Computed values

Compound; Space group; Case; Method; Result
Li2UN2; P-3m1; P substituting for N, 1 in 18; MS-PBEl; "density of states within about 0.4 eV of the Fermi level 0.785 states/eV per atom; spin polarisation near the Fermi level 75.98 %; net spin moment of the cell 17.95 μB; largest spin moment on one atom 1.966 μB"
Zn2AlNO2; Cmc21; Cu replacing Zn, 1 in 12; HSE06; "calculated gap between filled and empty levels 2.589 eV; net spin moment of the cell 1 μB; largest spin moment on one atom 0.694 μB"
C11b Cr2Al; I4/mmm; Ge replacing Al, 1 in 9; r2SCAN+rVV10; substitution energy 0.20 eV
NbCuTe2; P21/m; (0 0 1) slab, 20.6 Å film; HISS; calculated band gap 0.00 eV